Simulation summary

AgCuCdSnSe₂S₂ (space group P1) by r2SCAN+rVV10 -> alloy formation enthalpy from the I4̄ parent compounds AgCuCdSnSe₄ and AgCuCdSnS₄ 0.869 meV atom⁻¹